First-principles data

[AsO(C₂O₄)(OH)]²⁻(aq), distorted seesaw, singlet, ligand bound by 2 carboxyl O; ligand, in any protonation state: oxalate by B3LYP-D4/C-PCM with no outer waters => shortest As–O bond distance to the ligand's carboxyl O 2.060 Å, max r(As–O) for bound carboxyl O 2.685 Å, r(As-oxo) 1.682 Å, As–OH bond length 1.867 Å